Simulation summary

* TaWAs2 [Pmm2], Nb at the Ta position, 12.5% Nb: PBEsol average DOS within approximately ±0.4 eV of the Fermi level 0.404 states/eV per atom
* Ga4Sb2AsP [P-42m]: PET-OMat-S (machine-learned potential) polycrystalline longitudinal elastic wave velocity vl 4.438 km s⁻¹, polycrystalline transverse sound velocity 2.616 km s⁻¹, θD from elastic constants 291.1 K
* Li2MgZrO4 (100) surface [I-4m2], 6.3 Å film: r2SCAN VBM depth below vacuum 5.32 eV
* Ba2BiSbO4Cl2 [Amm2], neutral vacancy on the Cl sublattice (21-fold site), 30-atom cell, from the pure elements: PBE ΔEf 4.09 eV
* PdAs2 [C2/c]: LDA calculated band gap 0.34 eV
* GeSn3 [P2/m], neutral antisite Ge on the Sn sublattice (next to 2 Ge and 2 Sn), 32-atom cell: r2SCAN average DOS within approximately ±0.4 eV of the Fermi level 0.091 states/eV per atom
* Al8As7Sb [Pm], neutral interstitial H, 32-atom cell, from the pure elements: LDA (remark: doubtful: it includes the strain energy of another functional's geometry) ΔEf 1.50 eV
* orthorhombic GeS [Pnma], sheet, 4 layers: LDA (remark: doubtful) energy of cleavage 0.52 J/m²
* ZrO2 (100) surface [Pca2_1], 10.5 Å film: HSE06@PBE (remark: doubtful: the cells may differ in a second way, such as a distortion that only some of them made, so their differences needn't come from the stated change) CBM depth below vacuum 3.08 eV [experimental value: ZrO2 (phase not stated): electron affinity 2.4 eV]
* Be2CdZnTe3Se (010) surface [Cm], 8.2 Å film: PBEsol ⟨dNN⟩ 2.371 Å, separation of the film's two opposite outermost atomic planes 6.766 Å, shortest nearest-neighbor distance 2.148 Å
* Bi3Se4 [R-3m]: PBE+D3(BJ) lattice parameter a 4.326 Å, lattice constant c 36.77 Å [experimental value: a = 4.23, c = 40.5 Å (rhombohedral, related to tetradymite, hexagonal axes, electron diffraction)]
* YInAl2O6 [Imm2]: SevenNet-l3i5+D3(BJ) (machine-learned potential) atomic volume 10.2 Å3/atom